DFT results

SnSiP3 (Pnma) by r2SCAN (remark: without LO-TO splitting) → highest zone-center phonon frequency 483 cm-1